Compound  Space group  System  Method  Remark  Highest Γ-point phonon frequency [cm-1]
Pd7V  I4/mmm  uniaxially strained by +2% along [110]  MEAM (force field)  without LO-TO splitting  251
Zn2SeTe  R-3m  on the lattice of Sn2SeTe  r2SCAN  doubtful: a control may not isolate what it is meant to, or may not be quite as described; without LO-TO splitting  151